Computed values

crystal	symmetry	system	theory	result
Ag4CuAl3	P2/m	(110) surface, 4.9 Å film	PBEsol	near-Fermi-level density of states (DOS, window half-width ≈ 0.2 eV) 0.337 states/eV per atom
MnAuAg	I4mm	(110)-oriented surface, d_slab = 7.1 Å	r2SCAN+rVV10	near-Fermi-level density of states (DOS, window half-width ≈ 0.2 eV) 0.469 states/eV per atom; spin polarization ratio near the Fermi energy -20.52 %; largest atomic spin magnetic moment 4.453 μ_B
CrTaC2	P4/mmm	-	PBEsol	near-Fermi-level density of states (DOS, window half-width ≈ 0.2 eV) 0.632 states/eV per atom; avg. Fermi velocity v_F 3.022 10⁵ m/s; spin polarization ratio near the Fermi energy 48.39 %; Voigt–Reuss–Hill shear modulus 190.6 GPa; Young's modulus (Voigt–Reuss–Hill average) 467.3 GPa; elastic tensor component C11 554.2 GPa
RhCoPt2	R-3m	(11-20)-oriented surface, d_slab = 4.0 Å	PBEsol	near-Fermi-level density of states (DOS, window half-width ≈ 0.2 eV) 1.723 states/eV per atom; spin polarization ratio near the Fermi energy -29.06 %; largest atomic spin magnetic moment 2.090 μ_B
AuSn2Sb	R3m	(11-20)-oriented surface, d_slab = 4.1 Å	HSEsol	near-Fermi-level density of states (DOS, window half-width ≈ 0.2 eV) 0.347 states/eV per atom
SrRu2Ge2	I4/mmm	-	r²SCAN	near-Fermi-level density of states (DOS, window half-width ≈ 0.2 eV) 0.397 states/eV per atom
ZrTiSi	-	(001)-cut slab, thickness t ≈ 7 Å (ordered-cell indices)	LDA	near-Fermi-level density of states (DOS, window half-width ≈ 0.2 eV) 1.191 states/eV per atom
LaIrAl3	I4mm	(100)-oriented surface, d_slab = 4.3 Å	r²SCAN	near-Fermi-level density of states (DOS, window half-width ≈ 0.2 eV) 0.573 states/eV per atom
Ba8Ca	I4/mmm	(100)-oriented surface, d_slab = 19.1 Å	r²SCAN	near-Fermi-level density of states (DOS, window half-width ≈ 0.2 eV) 1.734 states/eV per atom
Co2AgAl3	P4/mmm	(110)-oriented surface, d_slab = 8.0 Å	LDA	near-Fermi-level density of states (DOS, window half-width ≈ 0.2 eV) 0.560 states/eV per atom
Zr4AuIn3	P4/mmm	(110)-oriented surface, d_slab = 11.0 Å	r2SCAN+D3(BJ)	near-Fermi-level density of states (DOS, window half-width ≈ 0.2 eV) 0.874 states/eV per atom
HfPdSi	P21/m	(010) surface, 7.8 Å film	r²SCAN	near-Fermi-level density of states (DOS, window half-width ≈ 0.2 eV) 0.489 states/eV per atom